Calculated properties

Task: estimate the r2SCAN result for crystalline HfScN2 on amorphous ZrO2 with 7 O/nm² between them (remark: a learned potential made the glass; this method failed its lab check).
Answer: gate electrode EWF 5.718 eV